At the PBEsol on HSE06 geometries level, a N(O)-C(O) pair in monoclinic O2Zr (charge 0, spin 1/2, on the O site with 4 Zr at a mean 2.21 Å and the O site with 3 Zr at a mean 2.09 Å, about C1 symmetry, nucleus: Zr with 6 O at 2.07 to 2.31 Å and 1 C at 2.41 Å, 3.69 Å from the atom with the most spin) (remark: this charge is never the stable one; the sign means little, as η is near 1) shows a ⁹¹Zr nuclear quadrupole coupling constant (NQCC) of -33.9 MHz.
At the PBEsol on HSE06 geometries level, Mn on Hf's site in HfZrO4 (Pc) (polar orthorhombic phase, Hf and Zr in alternate (001) planes, charge -1, spin 2, about C1 symmetry, nucleus: Zr with 7 O at 2.04 to 2.25 Å, 3.37 Å from the atom with the most spin) (remark: not checked against measurements) shows a ⁹¹Zr nuclear quadrupole coupling constant (NQCC) of -22.7 MHz.
At the HSE level, Si on Hf's site next to Zr on Hf's site in monoclinic HfO2 (P21/c) (charge +1, spin 1/2, about C1 symmetry, nucleus: Zr with 7 O at 2.01 to 2.52 Å, part of the defect, 4.1 Å from the atom with the most spin) shows a ⁹¹Zr nuclear quadrupole coupling constant (NQCC) of -64.7 MHz, a quadrupolar asymmetry parameter ηQ of 0.29, a Voronoi spin population of the atom of 0.000 electrons and a Nd↑ − Nd↓ in the atom's PAW sphere of -0.001 electrons.